First-principles data

Compound	Symmetry	Case	Theory	Remark	Result	lab value
Ba2FeTaO6	Fm-3m	-	r2SCAN	-	maximum eigenvalue of the hole effective-mass tensor 1.07 m₀; energy separation to the next band at the valence band maximum 0.00 eV; minimum interband spacing to the next-higher band over near-edge electron states 0.00 eV; minimum splitting between the top two valence bands near the VBM 0.00 eV	-
RbSnAs	P63mc	-	derived from G₀W₀@r²SCAN (with r²SCAN's spin-orbit coupling added)	-	computed distance of the quasiparticle gap (G₀W₀ with SOC) from 1.7 eV 0.58 eV	-
CsBi3Se5	Pnma	-	r²SCAN+rVV10	without LO-TO splitting	highest-frequency Γ mode without LO–TO splitting 200 cm-1	-
Li3PdPt2	No. 164	-	r2SCAN	-	intrinsic (phonon-limited) resistivity along the easy transport direction at 300 K 3.21 μΩ cm; resistivity anisotropy ρ_max/ρ_min 4.08; phonon-limited resistivity at 77 K from the Ziman formula (r2SCAN) 0.71 μΩ cm; temperature coefficient of the phonon-limited resistivity at 300 K in r2SCAN 0.363 % per K; electron transport lifetime τ_tr at 300 K (Drude model, r2SCAN) 26.3 fs; plasma energy ħω_p (r2SCAN) 6.58 eV	-
Cs2ReCl6	No. 225	-	r²SCAN+rVV10	-	crystal density 4.20 g/cm³; E_compound − E_competing phases -134 meV/atom; cohesive energy E_c 3.65 eV/atom	-
SrPt2Ga2	No. 129	wavelength: 633, thickness: 10	r2SCAN	-	smallest eigenvalue of the plasma frequency tensor 3.16 eV; E_p,mid/E_p,max of the three principal plasma energies 1; reflectance (633 nm) 64 %; LSPR quality factor −ε′/ε″ (λ = 633 nm) 0.67; L* colour parameter 83; CIELAB a* -1	-
NaAlSiO4	No. 33	-	r²SCAN+rVV10	without LO-TO splitting	highest-frequency Γ mode without LO–TO splitting 1090 cm-1	-
BaN2	I4/mmm	-	r²SCAN+D3	-	E_f -0.70 eV/atom	BaN2 (C2/c): formation enthalpy -172 kJ/mol, or -0.594 eV/atom
SbBr3	No. 63	-	r²SCAN+rVV10	-	computed minimum direct band gap 2.07 eV	-
CaCo2Ge2	No. 139	-	PBE	-	net magnetic moment μ 0.00 μB/atom	-
Rb2Cr3Se4	No. 8	-	HSE06	-	computed minimum direct band gap 1.49 eV	-
Y2C2HCl	No. 8	-	r2SCAN	-	crystal density 4.02 g/cm³; E_compound − E_competing phases 76 meV/atom; cohesive energy E_c 5.50 eV/atom; N(E_F) 0.31 per eV per atom	-